Calculated properties

tetragonal IrO2 (P42/mnm, No. 136), r2SCAN-relaxed structure by r²SCAN with spin–orbit coupling => ρλ along the a axis at constant λ 13.2 ×10⁻¹⁶ Ω m², resistivity–mean free path product for transport along c, constant-λ approximation 17.9 ×10⁻¹⁶ Ω m², product of bulk resistivity and electron mean free path ρ0λ (constant λ, conductivity averaged over directions) 14.5 ×10⁻¹⁶ Ω m²
alpha-quartz SiO2 (P3221, No. 154), complex of a missing Si atom and H at an interstitial site (v_Si–H_i), charge -2, spin 1/2, about C1 symmetry, nucleus: Si with 4 O at 1.60 to 1.68 Å, 3.86 Å from the atom with the most spin by PBEsol on HSE06 geometries (remark: the isotropic part lacks core polarization) => isotropic hyperfine interaction with the ²⁹Si nucleus -1.66 MHz, anisotropic HF interaction constant b for ²⁹Si (defined by A∥ = a + 2b) -0.70 MHz
a-InGaZnO (In:Ga:Zn = 1:3:2), O atom (bonded to 1 In, 1 Ga and 1 Zn; 2.83 Å from the defect) at an O vacancy (charge 0; the missing O was bonded to 2 In, 1 Ga and 1 Zn; nearest metals In at 1.8 Å, In at 1.9 Å, Ga at 2.2 Å, Zn at 2.5 Å and Ga at 3.6 Å) by LAK on r²SCAN geometries (remark: such values missed their lab check; a learned potential made the glass) => ¹⁷O NMR quadrupolar coupling parameter C_Q 4.27 MHz
La,Ta-codoped polar orthorhombic Hf0.5Zr0.5O2 (Pca2₁) with 3.12% La and 3.12% Ta on the cation sites, at zero stress, one Hf15Zr15LaTaO64 SQS realization, spatially uniform switching, roles of polar and spacer layers exchanged by r2SCAN meta-GGA (remark: not checked against measurements) => energy of the switched state referenced to the as-built state, dopants staying on the same sites -0.1 meV per formula unit, spontaneous polarization Ps (half the switched charge along c) 50.7 μC/cm²
m-Hf0.5Zr0.5O2 (100) slab in vacuum (P21/c, 6 cation layers), Hf/Zr alternating plane by plane, εxx = εyy = -3%, unpassivated by one-shot HSE06 on r²SCAN+rVV10 orbitals and geometries (remark: not checked against measurements; the k-mesh can miss a band edge) => average bulk-based EA of the two surfaces 2.67 eV
α-Al2O3 (R-3c), Ga on Al's site, charge 0, atom: O with 3 Al at 1.85 to 1.97 Å and 1 Ga at 1.90 Å, 1.9 Å from the defect by r²SCAN ΔSCF (remark: such values missed their lab check) => binding-energy shift of the O 1s photoemission peak from its position in the defect-free material 0.05 eV, initial-state term of ΔEB(O 1s) (defective minus perfect crystal) 0.24 eV, final-state contribution to the O 1s core-level shift relative to the perfect crystal -0.19 eV
Al/Nb co-substituted ZrO2 (monoclinic, P21/c) with cation fractions of 12.5% and 12.5%, respectively, σ = 0, single SQS configuration, Zr24Al4Nb4O64 by HSE06 on r²SCAN+rVV10 geometries (remark: not checked against measurements) => top of the occupied states relative to that of the polar Pca2_1 phase, anion-aligned 0.02 eV, ΔEC relative to the polar Pca21 phase (aligned at the anions) -0.17 eV
electron-attachment-induced dissociation of gaseous TaI into Ta⁻ and a neutral iodine atom by ωB97M-V//ωB97X-D3(BJ) (remark: not checked against measurements; includes a large, rough spin-orbit shift; a ground state's spin is unsure; an atom's spin-orbit lowering may be too small) => minimum energy thermochemically required for the reaction at 0 K 2.40 eV